Computed values

- amorphous InGaZnO₄ with one O atom replaced by N, at an O site originally bonded to Ga at 1.81 Å, Zn at 2.00 Å, In at 2.10 Å: DFT (r2SCAN) (remark: a learned potential made the glass; not checked against measurements, and a related check on crystals missed; a single hole may be bound too weakly; one site in one model) effective U parameter (correlation energy) 0.26 eV